Computed values

## Si(100)-(2×1)-H (one per dimer atom) with 6.8 F per nm² in place of H, one impact of a neutral 25 eV Ar atom, θ = 0°, impact point 0.1 Å from the uppermost Si atom, impact parameter 0.59 Å to an F at +1.5 Å and 0.10 Å to an Si at 0 Å relative to the top, Ts = 0 K, depth positive below the highest host atom, negative above
r2SCAN molecular dynamics results
remark: one trajectory, not a mean
depth of the projectile at t = 1.2 fs: -4.69 Å
depth of the projectile at t = 7.1 fs: -4.04 Å
depth of the projectile at t = 13.1 fs: -3.39 Å
depth of the projectile at t = 19.7 fs: -2.75 Å
depth of the projectile at t = 21.3 fs: -2.63 Å
depth of the projectile at t = 30.3 fs: -2.14 Å